Computed values

compound & symmetry & case & method & result \\
\hline
Li₂CuAsS₄ & #121 & substitutional Sb impurity at the S site (Sb(S)), substitution level 1/20 & r2SCAN & substitution energy 2.17 eV \\
Ag₃Sn & #139 & (100) slab, 6.3 Å thick layer & HSE06 & E_vac − E_F 4.23 eV \\